{"compound": "IrCo₃Si₄", "space_group": "#146", "system": "-1% uniaxial strain along [0001]", "method": "DFT-PBE", "wavenumber of the lowest-lying optical phonon at the Brillouin zone centre (negative if imaginary) [cm^-1]": 138.7}
{"compound": "Ge3Si", "space_group": "P-3m1", "method": "Tersoff (force field)", "wavenumber of the lowest-lying optical phonon at the Brillouin zone centre (negative if imaginary) [cm^-1]": 78.24}
{"compound": "Au3Si", "space_group": "Fm-3m", "method": "PET-OMat-S (machine-learned potential)", "wavenumber of the lowest-lying optical phonon at the Brillouin zone centre (negative if imaginary) [cm^-1]": -53.86}
{"compound": "KSbCrO₃", "space_group": "#44", "method": "MACE-MPA-0 (machine-learned potential)", "remark": "doubtful: it relaxed to a cell whose proportions differ from the given one's by over 8%", "wavenumber of the lowest-lying optical phonon at the Brillouin zone centre (negative if imaginary) [cm^-1]": -237.0}
{"compound": "antifluorite sodium oxide", "method": "DFT-PBE", "wavenumber of the lowest-lying optical phonon at the Brillouin zone centre (negative if imaginary) [cm^-1]": 231.1, "one-third of the trace of the high-frequency dielectric tensor": 3.244, "direction-averaged n(0)": 1.801, "optical anisotropy Δn (ne − no)": 0.000}
{"compound": "Na₄Mg₂CS₂", "space_group": "#123", "method": "DFT-PBE", "wavenumber of the lowest-lying optical phonon at the Brillouin zone centre (negative if imaginary) [cm^-1]": 81.35}
{"compound": "Fe3Co2Cu7", "space_group": "P-4m2", "method": "MACE-MPA-0 (machine-learned potential)", "wavenumber of the lowest-lying optical phonon at the Brillouin zone centre (negative if imaginary) [cm^-1]": 91.15}
{"compound": "Hf3VN4", "space_group": "Imm2", "method": "PET-OMat-S (machine-learned potential)", "wavenumber of the lowest-lying optical phonon at the Brillouin zone centre (negative if imaginary) [cm^-1]": 103.6}